Simulation summary

r²SCAN predicts that a Ga atom (bonded to 5 O; 3.78 Å from the defect) at an O vacancy holding two H (charge +2; as one H on metal and a hydroxyl; the missing O was bonded to 1 In, 1 Ga and 2 Zn; nearest metals Ga at 1.9 Å, Zn at 2.1 Å, Zn at 2.5 Å, In at 2.6 Å and Ga at 3.5 Å) in a-InGaZnO4 cooled at a rate of 3 × 10¹² K/s (remark: such values missed their lab check; a learned potential made the glass; includes a lasting rearrangement of the glass) has a C_Q (e²qQ/h) of ⁷¹Ga of -17.1 MHz and an asymmetry parameter of the nuclear quadrupole interaction of 0.44.